- Sr-Mo co-doped m-ZrO2 (P21/c), 6.25 cat% Sr and 6.25 cat% Mo, fully relaxed, single Zr28Sr2Mo2O64 SQS: DFT (PBEsol) mean strain-clamped static permittivity, electronic plus ionic 23.5, minimum principal static dielectric constant (clamped, constant strain) 18.9, intermediate principal static dielectric constant at constant strain 25.0, largest principal static dielectric constant at fixed strain 26.7
- polar orthorhombic (Pca21) HfO2 with Y on 12.5% of the cation sites and F on 6.25% of the anion sites, stress-free, one quasi-random Hf28Y4O60F4 cell: r²SCAN+rVV10 mean strain-clamped static permittivity, electronic plus ionic 20.1, static relative permittivity ε_r along the long axis a at constant strain 18.3, ε_b at fixed strain (static) 20.9, κ along the polar axis c (static, fixed strain) 21.0
- Al-doped rutile TiO2 with 1 Al replacing Ti and 1 interstitial H per 8 formula units, fully strained single-domain (110) epilayer on SnO2, lowest-energy configuration sampled, SG P1, axes as in ideal rutile, a ≤ b, at 0 K and constant strain: DFT-LDA (remark: the same calculation in r2SCAN+rVV10 missed its lab check; the cell is polar, so this may be a frozen ferroelectric's response; undoped rutile TiO2 comes out much too soft) average static dielectric constant 55.2, static out-of-plane permittivity 54.6, static ε_r (E ∥ a) 56.6, static permittivity ε_b 50.0, ε_c(0) 58.9
- perovskite SrTiO3 with 5 Sn for Ti in 8 formula units, one quasi-random cell, stress-free, space group P1, pseudocubic axes a ≤ b ≤ c, single domain at 0 K and fixed strain: r²SCAN+rVV10 with PBEsol's Born charges and ε∞ (remark: this method missed its lab check; the cell is polar, so this may be a frozen ferroelectric's response; its symmetry isn't settled; omits the quantum motion that keeps real SrTiO3 non-polar) average static dielectric constant 32.7, static ε_r (E ∥ a) 35.2, static permittivity ε_b 36.1, ε_c(0) 26.7
- monoclinic P21/c phase of HfO2 with 3.12% uncompensated vacancies on the O sublattice, epitaxially constrained to the polar phase's 0% biaxially strained (111) plane, in its own most stable orientation, Hf32O62 cell: r2SCAN meta-GGA (remark: not checked against measurements; the monoclinic phase is strongly distorted) mean strain-clamped static permittivity, electronic plus ionic 25.1, out-of-plane static dielectric constant at constant strain, long axis about 55° and twofold axis about 55° off the film normal, the normal lying in its acute angle 20.4, average high-frequency dielectric constant ε_∞ 4.94, minimum principal static dielectric constant (clamped, constant strain) 15.7, intermediate principal static dielectric constant at constant strain 22.8, largest principal static dielectric constant at fixed strain 36.8
- polar o-ZrO2 (Pca2_1) with a cation sublattice that is 12.5% V and 3.12% vacant, the vacancies compensating the V, fully relaxed, single Zr27V4O64 SQS: DFT (PBEsol) mean strain-clamped static permittivity, electronic plus ionic 31.1, static relative permittivity ε_r along the long axis a at constant strain 24.3, ε_b at fixed strain (static) 31.9, κ along the polar axis c (static, fixed strain) 37.1
- polar orthorhombic (Pca21) ZrO2 with Pr on 6.25% of the cation sites and compensating vacancies on 1.56% of the O sites, stress-free, one quasi-random Zr30Pr2O63 cell: DFT-LDA mean strain-clamped static permittivity, electronic plus ionic 25.6, static relative permittivity ε_r along the long axis a at constant strain 21.6, ε_b at fixed strain (static) 26.9, κ along the polar axis c (static, fixed strain) 28.2
- rutile TiO2 with 1 Sc for Ti and 1 F for O in 8 formula units, lowest arrangement found, stress-free, space group Imm2, the ideal rutile cell's axes a ≤ b, single domain at 0 K and fixed strain: DFT-LDA (remark: the same calculation in r2SCAN+rVV10 missed its lab check; undoped rutile TiO2 comes out much too soft) average static dielectric constant 92.1, static ε_r (E ∥ a) 94.2, static permittivity ε_b 94.2, ε_c(0) 88.0
- Ge-doped monoclinic Hf0.25Zr0.75O2 (P21/c) with 3.12% of cation sites substituted, fully relaxed, single Zr24Hf7GeO64 SQS: r²SCAN+rVV10 mean strain-clamped static permittivity, electronic plus ionic 19.2, minimum principal static dielectric constant (clamped, constant strain) 15.9, intermediate principal static dielectric constant at constant strain 19.8, largest principal static dielectric constant at fixed strain 21.8
- Ti-doped monoclinic Hf0.5Zr0.5O2 (P21/c) with 6.25% of cation sites substituted, polar-phase (001) in-plane lattice, ε_∥ = 0%, this phase in its lowest-energy epitaxial orientation, single quasirandom Hf15Zr15Ti2O64 supercell: DFT-LDA (remark: not checked against measurements) mean strain-clamped static permittivity, electronic plus ionic 19.6, zero-frequency out-of-plane permittivity, strain-clamped, with the long axis along the film normal and an in-plane twofold axis 15.9, average high-frequency dielectric constant ε_∞ 5.31, minimum principal static dielectric constant (clamped, constant strain) 15.6, intermediate principal static dielectric constant at constant strain 20.9, largest principal static dielectric constant at fixed strain 22.2
- perovskite BaTiO3 with 2 Ta for Ti and 1 Ba vacancy in 8 formula units, lowest arrangement found, stress-free, space group Cm, pseudocubic axes a ≤ b ≤ c, single domain at 0 K and fixed strain: r²SCAN+rVV10 with PBEsol's Born charges and ε∞ (remark: this method missed its lab check; the cell is polar, so this may be a frozen ferroelectric's response) average static dielectric constant 92.2, static ε_r (E ∥ a) 110, static permittivity ε_b 110, ε_c(0) 55.6
- P21/c monoclinic phase of Hf0.5Zr0.5O2 with Bi dopants at 12.5% of cation sites and charge-neutralizing O vacancies at 3.12% of sites, fully relaxed, single Hf14Zr14Bi4O62 SQS: DFT (PBEsol) mean strain-clamped static permittivity, electronic plus ionic 21.5, minimum principal static dielectric constant (clamped, constant strain) 18.0, intermediate principal static dielectric constant at constant strain 21.7, largest principal static dielectric constant at fixed strain 24.7
- polar orthorhombic Hf0.5Zr0.5O2 (space group Pca2₁), (001) epitaxial film, -2% biaxial strain, alloy modeled by one Hf16Zr16O64 SQS: DFT-LDA (remark: not checked against measurements) mean strain-clamped static permittivity, electronic plus ionic 21.4, film k value (static, out-of-plane, fixed strain) 22.4, average high-frequency dielectric constant ε_∞ 5.34, static relative permittivity ε_r along the long axis a at constant strain 18.9, ε_b at fixed strain (static) 23.0, κ along the polar axis c (static, fixed strain) 22.4
- polar orthorhombic (Pca21) HfO2 with Ba on 3.12% of the cation sites and compensating vacancies on 1.56% of the O sites, (111) film at +1% biaxial strain, one quasi-random Hf31BaO63 cell: r2SCAN meta-GGA (remark: not checked against measurements) mean strain-clamped static permittivity, electronic plus ionic 23.1, film k value (static, out-of-plane, fixed strain) 22.2, average high-frequency dielectric constant ε_∞ 4.68, static relative permittivity ε_r along the long axis a at constant strain 20.4, ε_b at fixed strain (static) 24.5, κ along the polar axis c (static, fixed strain) 24.2
- tetragonal (P42/nmc) HfO2 with Y on 12.5% of the cation sites and compensating vacancies on 3.12% of the O sites, with the dopants filling adjacent cation planes in turn, normal to the polar phase's a axis, Hf28Y4O62 supercell, zero stress: HSE06 hybrid DFT (remark: the same calculation in r2SCAN+rVV10 missed its lab check; the tetragonal cell is distorted, and is tetragonal only on average) mean strain-clamped static permittivity, electronic plus ionic 28.2, minimum principal static dielectric constant (clamped, constant strain) 21.5, intermediate principal static dielectric constant at constant strain 28.2, largest principal static dielectric constant at fixed strain 35.0
- t-phase (P42/nmc) Hf0.5Zr0.5O2 with Y and Gd dopants on 6.25% and 6.25% of the cation sites and compensating vacancies on 3.12% of the O sublattice, fully relaxed, single Hf14Zr14Y2Gd2O62 SQS: r2SCAN meta-GGA (remark: the same calculation in r2SCAN+rVV10 missed its lab check; the tetragonal cell is distorted, and is tetragonal only on average; nearer to cubic than to tetragonal) mean strain-clamped static permittivity, electronic plus ionic 31.5, minimum principal static dielectric constant (clamped, constant strain) 26.4, intermediate principal static dielectric constant at constant strain 31.6, largest principal static dielectric constant at fixed strain 36.5
- cation-codoped polar orthorhombic HfO2 containing In (12.5% of cation sites) and Nb (12.5% of cation sites), fully relaxed, single Hf24In4Nb4O64 SQS: DFT-LDA mean strain-clamped static permittivity, electronic plus ionic 23.0, static relative permittivity ε_r along the long axis a at constant strain 20.8, ε_b at fixed strain (static) 25.2, κ along the polar axis c (static, fixed strain) 23.0
- polar orthorhombic ZrO2 (space group Pca2₁), (011) thin film under +3% biaxial strain: r2SCAN meta-GGA (remark: not checked against measurements) mean strain-clamped static permittivity, electronic plus ionic 30.4, film k value (static, out-of-plane, fixed strain) 31.5, average high-frequency dielectric constant ε_∞ 4.99, static relative permittivity ε_r along the long axis a at constant strain 22.7, ε_b at fixed strain (static) 33.5, κ along the polar axis c (static, fixed strain) 35.2
- polar Pca2₁ phase of Hf0.25Zr0.75O2 with 3.12 cat.% Sr and compensating vacancies on 1.56% of O sites, fully relaxed, single Zr24Hf7SrO63 SQS: DFT-LDA mean strain-clamped static permittivity, electronic plus ionic 24.0, static relative permittivity ε_r along the long axis a at constant strain 20.9, ε_b at fixed strain (static) 25.5, κ along the polar axis c (static, fixed strain) 25.6
- polar orthorhombic (Pca21) ZrO2 with Ce on 6.25% of the cation sites, (001) epitaxial film, 0% biaxial strain, alloy modeled by one Zr30Ce2O64 SQS: r2SCAN meta-GGA (remark: not checked against measurements) mean strain-clamped static permittivity, electronic plus ionic 27.2, film k value (static, out-of-plane, fixed strain) 29.7, average high-frequency dielectric constant ε_∞ 5.16, static relative permittivity ε_r along the long axis a at constant strain 22.8, ε_b at fixed strain (static) 29.1, κ along the polar axis c (static, fixed strain) 29.7
- Ga-doped tetragonal (P42/nmc) ZrO2 with Ga on 6.25% of cation sites and compensating vacancies on 1.56% of O sites, polar-phase (111) in-plane lattice, ε_∥ = -1%, this phase in its lowest-energy epitaxial orientation, single quasirandom Zr30Ga2O63 supercell: r²SCAN+rVV10 (remark: this method missed its lab check; functionals disagree widely) mean strain-clamped static permittivity, electronic plus ionic 43.5, zero-frequency out-of-plane permittivity, strain-clamped, with the fourfold axis roughly 55° from the film normal 52.8, minimum principal static dielectric constant (clamped, constant strain) 19.0, intermediate principal static dielectric constant at constant strain 43.1, largest principal static dielectric constant at fixed strain 68.4
- Gd-doped tetragonal (P42/nmc) ZrO2 with Gd on 6.25% of cation sites and compensating vacancies on 1.56% of O sites, polar-phase (001) in-plane lattice, ε_∥ = -3%, this phase in its lowest-energy epitaxial orientation, single quasirandom Zr30Gd2O63 supercell: DFT-LDA (remark: the same calculation in r2SCAN+rVV10 missed its lab check) mean strain-clamped static permittivity, electronic plus ionic 30.9, through-thickness static dielectric constant κ at constant strain, for a film with its fourfold axis along the normal 23.0, minimum principal static dielectric constant (clamped, constant strain) 23.0, intermediate principal static dielectric constant at constant strain 34.4, largest principal static dielectric constant at fixed strain 35.4
- tetragonal (P42/nmc) HfO2 with Sc on 6.25% of the cation sites and compensating vacancies on 1.56% of the O sites, clamped to the polar phase's (111) plane at -3% biaxial strain, in its own lowest orientation, one quasi-random Hf30Sc2O63 cell: r²SCAN+rVV10 (remark: this method missed its lab check; the tetragonal cell is distorted, and is tetragonal only on average) mean strain-clamped static permittivity, electronic plus ionic 20.5, zero-frequency out-of-plane permittivity, strain-clamped, with the fourfold axis roughly 55° from the film normal 18.0, minimum principal static dielectric constant (clamped, constant strain) 15.9, intermediate principal static dielectric constant at constant strain 20.8, largest principal static dielectric constant at fixed strain 24.8
- perovskite-phase SrHfO3 with Si occupying 1 of the Hf sites in 8 formula units, R-3 symmetry, cell clamped at its zero-stress size and shape, pseudocubic a ≤ b ≤ c, single domain, T = 0 K: DFT (PBEsol) (remark: the same calculation in r2SCAN+rVV10 missed its lab check) average static dielectric constant 38.9, static ε_r (E ∥ a) 38.9, static permittivity ε_b 38.9, ε_c(0) 38.9
- perovskite SrSnO3, (001) film at 0% biaxial strain, space group Pnma, pseudocubic axes a ≤ b, single domain at 0 K and fixed strain: DFT (PBEsol) (remark: not checked against measurements) average static dielectric constant 17.2, static out-of-plane permittivity 16.7, static ε_r (E ∥ a) 16.6, static permittivity ε_b 18.2, ε_c(0) 16.7
- t-phase (P42/nmc) Hf0.5Zr0.5O2 with Al and Y dopants on 3.12% and 3.12% of the cation sites and compensating vacancies on 1.56% of the O sublattice, fully relaxed, single Hf15Zr15AlYO63 SQS: r2SCAN meta-GGA (remark: the same calculation in r2SCAN+rVV10 missed its lab check; the tetragonal cell is distorted, and is tetragonal only on average) mean strain-clamped static permittivity, electronic plus ionic 54.6, minimum principal static dielectric constant (clamped, constant strain) 19.7, intermediate principal static dielectric constant at constant strain 40.4, largest principal static dielectric constant at fixed strain 103.6
- P21/c monoclinic phase of HfO2 with Sr dopants at 3.12% of cation sites and charge-neutralizing O vacancies at 1.56% of sites, polar-phase (001) in-plane lattice, ε_∥ = -1%, this phase in its lowest-energy epitaxial orientation, single quasirandom Hf31SrO63 supercell: DFT (PBEsol) (remark: not checked against measurements) mean strain-clamped static permittivity, electronic plus ionic 17.9, zero-frequency out-of-plane permittivity, strain-clamped, with the long axis along the film normal and an in-plane twofold axis 15.3, average high-frequency dielectric constant ε_∞ 4.93, minimum principal static dielectric constant (clamped, constant strain) 15.0, intermediate principal static dielectric constant at constant strain 19.0, largest principal static dielectric constant at fixed strain 19.6
- polar Pca2₁ phase of ZrO2 with 6.25 cat.% La and compensating vacancies on 1.56% of O sites, (001) epitaxial film, +2% biaxial strain, alloy modeled by one Zr30La2O63 SQS: DFT (PBEsol) (remark: not checked against measurements) mean strain-clamped static permittivity, electronic plus ionic 30.3, film k value (static, out-of-plane, fixed strain) 31.8, average high-frequency dielectric constant ε_∞ 5.44, static relative permittivity ε_r along the long axis a at constant strain 24.9, ε_b at fixed strain (static) 34.1, κ along the polar axis c (static, fixed strain) 31.8
- Nd-doped tetragonal (P42/nmc) ZrO2 with Nd on 6.25% of cation sites and compensating vacancies on 1.56% of O sites, polar-phase (001) in-plane lattice, ε_∥ = +2%, this phase in its lowest-energy epitaxial orientation, single quasirandom Zr30Nd2O63 supercell: r²SCAN+rVV10 (remark: this method missed its lab check; the tetragonal cell is distorted, and is tetragonal only on average) mean strain-clamped static permittivity, electronic plus ionic 33.3, out-of-plane static dielectric constant (constant strain, c axis in plane) 38.8, minimum principal static dielectric constant (clamped, constant strain) 20.0, intermediate principal static dielectric constant at constant strain 35.0, largest principal static dielectric constant at fixed strain 44.8
- polar orthorhombic (Pca21) HfO2 with Al on 6.25% of the cation sites, compensating vacancies on 1.56% of the O sites and uncompensated vacancies on 1.56% of the O sites, stress-free, one quasi-random Hf30Al2O62 cell: DFT-LDA (remark: not checked against measurements) mean strain-clamped static permittivity, electronic plus ionic 22.0, average high-frequency dielectric constant ε_∞ 5.31, static relative permittivity ε_r along the long axis a at constant strain 19.5, ε_b at fixed strain (static) 23.3, κ along the polar axis c (static, fixed strain) 23.3
- Ge-doped monoclinic Hf0.5Zr0.5O2 (P21/c) with 3.12% of cation sites substituted, fully relaxed, single Zr16Hf15GeO64 SQS: r²SCAN+rVV10 mean strain-clamped static permittivity, electronic plus ionic 18.6, minimum principal static dielectric constant (clamped, constant strain) 15.4, intermediate principal static dielectric constant at constant strain 19.2, largest principal static dielectric constant at fixed strain 21.2
- P21/c monoclinic phase of Hf0.5Zr0.5O2 with La dopants at 18.8% of cation sites and charge-neutralizing O vacancies at 4.69% of sites, fully relaxed, single Hf13Zr13La6O61 SQS: HSE06 hybrid DFT (remark: the monoclinic phase is strongly distorted) mean strain-clamped static permittivity, electronic plus ionic 20.3, minimum principal static dielectric constant (clamped, constant strain) 17.5, intermediate principal static dielectric constant at constant strain 20.4, largest principal static dielectric constant at fixed strain 23.1